Computed values

crystal, system, functional, remark, result
amorphous SiO2 with 4.1 OH per nm², "reaction [C2H3O2]* + Ru(dmpd)2 → dmpd* + [C2H3O2]Ru(dmpd) (Ru(dmpd)2 = bis(2,4-dimethylpentadienyl)ruthenium) at a full inhibitor layer of acetic acid (bound by AcOH + OH* → C2H3O2* + H2O; 3.4 per nm²), 1.45 nm² cell", optB88-vdW//r2SCAN+rVV10, not checked against measurements; one patch of a glass that a learned potential made; the slab has a lower form, reaction energy (from the separated reactants to the separated products) 1.54 eV
"GaN(0001), with OH on three in four of the top Ga atoms and H2O on the rest", "reaction SiMe3(NMe2) → SiC5H15N(H)* (in which the surface's O-H bond parts, with what it took from the surface in brackets; SiMe3(NMe2) = (dimethylamino)trimethylsilane), 1.05 nm² cell", optB88-vdW//r2SCAN+rVV10, not checked against measurements; the polar slab has an unscreened field; the slab has a lower form, reaction energy (from the separated reactants to the adsorbed products) -1.01 eV
the reaction CCH2CH2CO* + O* → CCHCH2CO* + OH* on Ru(0001), -, rev-vdW-DF2, not checked against measurements, reaction energy (each species adsorbed separately) 0.67 eV
hydrogenated amorphous SiCN with 39 atomic percent hydrogen (simulated as Si₃₆N₂₂C₂₈H₅₄), "reaction Si-C + H2S → Si-SH + H-C of one molecule with one Si-C bond, for one representative 1.9 Å Si–C bond, attacked Si coordinated by 1 N and 3 C, leaving C by 1 H and 3 Si, at 104°, 110° and 121° to the breaking bond", r2SCAN+rVV10, this method missed its lab check on reaction energies; the glass is a bond-switching model, "reaction energy (from the free gas and the empty glass, negative if favourable) 2.04 eV"
amorphous organosilicate dielectric (SiCOH) with a CH₂ bridge fraction of 0.25 (model composition Si₃₂C₁₆O₄₈H₃₂), "reaction Si-O + NH3 → Si-NH2 + H-O of one molecule with one Si-O bond, one representative site, d(Si–O) = 1.62 Å, ∠Si–O–Si = 136°, attacked Si bound to 4 O, leaving O to 2 Si", r2SCAN+rVV10, this method missed its lab check on reaction energies; the glass is a bond-switching model, "reaction energy (from the free gas and the empty glass, negative if favourable) 1.18 eV"
dissociation of cyclo[CH₂CH₂CH₂CHCH₂CH₂CHCH]* into COD* and H* on the Rh(211) surface, "cod: 1,5-cyclooctadiene", r2SCAN+rVV10//rev-vdW-DF2, not checked against measurements; the slab's lower magnetic state isn't used, reaction energy (each species adsorbed separately) -0.50 eV
SiCl₂CH₃* dissociation to SiClCH₃* + Cl* at the (111) surface of nickel, -, r2SCAN+rVV10//rev-vdW-DF2, not checked against measurements, reaction energy (each species adsorbed separately) -0.63 eV
hydroxylated monoclinic ZrO₂(1̄11) with 4.5 bridging OH nm⁻², "reaction [C4H9S]* + Ru(EtCp)2 → EtCp* + [C4H9S]Ru(EtCp) (Ru(EtCp)2 = bis(ethylcyclopentadienyl)ruthenium) at a full inhibitor layer of butanethiol (bound by BuSH + OH* → C4H9S* + H2O; 3.0 per nm²), cell footprint 1.33 nm²", ωB97M-V//r2SCAN+rVV10, not checked against measurements, reaction energy (from the separated reactants to the separated products) 3.42 eV